| compound | space group | functional | CBM effective mass [m_0] |
|---|---|---|---|
| ZrGe2O6 | C2/c | r2SCAN meta-GGA | 0.83 |
| Sr3Fe2O6 | R-3c, #167 | r2SCAN+U | 2.20 |
| BiAlO4 | Cmmm, #65 | r2SCAN meta-GGA | 0.18 |
| RbYTe4 | P4/nbm, #125 | r2SCAN+rVV10 | 0.60 |
| Rb3YF6 | I4/mmm, #139 | r2SCAN meta-GGA | 0.59 |
| AcNiIrO6 | P312, #149 | r2SCAN+U | 2.50 |
| TiFeRuGe | F-43m, #216 | r2SCAN meta-GGA | 1.70 |
| KVPS5 | C2/m, #12 | r2SCAN+rVV10 | 4.90 |
| ZrF4·3H2O | P-1, #2 | r2SCAN+rVV10 | 14.00 |
| KAuPuS3 | Cmcm, #63 | r2SCAN+rVV10 | 5.50 |
| NaTl2Sc3F12 | R-3m, #166 | r2SCAN meta-GGA | 1.20 |
| C6H4S4 | P2_1/c, #14 | r2SCAN+rVV10 | 1.50 |
| C34H22S4 | C2/m, #12 | r2SCAN+rVV10 | 3.20 |
| NaPaN2 | R-3m, #166 | r2SCAN meta-GGA | 3.70 |
| SrZrO3 | Imma | r2SCAN meta-GGA | 0.66 |
| CsCdMnCl5 | C2/c, #15 | r2SCAN+U+rVV10 | 0.61 |
| magnesium metastannate | R3c, #161 | r2SCAN meta-GGA | 0.33 |
| NaAcF4 | P4/mmm, #123 | r2SCAN meta-GGA | 0.53 |
| AgMgInSe3 | Cm | r2SCAN+rVV10 | 0.14 |
| C4H4Br2CuN8O6 | P2_1/c, #14 | r2SCAN+rVV10 | 38.00 |
| barium uranate | Pbcm, #57 | r2SCAN meta-GGA | 35.00 |
| MgF2 | Pbcn | r2SCAN meta-GGA | 0.54 |
| Rb2LiAmCl6 | Fm-3m, #225 | r2SCAN+rVV10 | 14.00 |
| Ga2Ge2O7 | C2/m, #12 | r2SCAN meta-GGA | 0.29 |